We ran r²SCAN+rVV10//rev-vdW-DF2 on splitting of CNC(CH₃)(O)NC* into co-products CH₃C(O)NC* and CN* on the (111) face of rhodium (remark: the same calculation in rev-vdW-DF2 missed its lab check; the slab's lower magnetic state isn't used) and found that its reaction barrier measured from the adsorbed reactant is 0.05 eV.

When CH₃C(CH)N(a) → CH₂C(CH)N(a) + H(a) on the Mo(111) facet is calculated with optB88-vdW//rev-vdW-DF2 (remark: the same calculation in rev-vdW-DF2 missed its lab check), the reaction barrier measured from the adsorbed reactant is 1.01 eV.